## amorphous InGaZnO4 of low density (5.24 g/cm³), Zn atom (bonded to 4 O; 2.90 Å from the defect) at an O vacancy holding one H (charge +1; as H on metal; the missing O was bonded to 2 In and 1 Zn; nearest metals In at 2.0 Å, In at 2.1 Å, Zn at 2.2 Å, Zn at 3.1 Å and Ga at 3.2 Å)
r2SCAN meta-GGA results
remark: not checked against measurements; a learned potential made the glass; without the cell's charged background, about 0.2 eV higher per unit of positive charge; with the core hole its sign may differ
initial-state contribution to the Zn 1s binding energy shift from the average over Zn atoms in the defect-free film: 0.20 eV
ΔE_B(Zn 1s, initial state) with respect to the same site in the defect-free cell: 0.11 eV

## amorphous In-Zn oxide (In:Zn = 1:3), Zn atom (bonded to 4 O; 2.42 Å from the defect) at interstitial H (charge +1; as a hydroxyl; nearest metals Zn at 2.3 Å, Zn at 2.4 Å, Zn at 2.4 Å, Zn at 2.6 Å and Zn at 2.6 Å)
r2SCAN meta-GGA results
remark: not checked against measurements; a learned potential made the glass; without the cell's charged background, about 0.2 eV higher per unit of positive charge; with the core hole its sign may differ
initial-state contribution to the Zn 1s binding energy shift from the average over Zn atoms in the defect-free film: 0.02 eV
ΔE_B(Zn 1s, initial state) with respect to the same site in the defect-free cell: 0.10 eV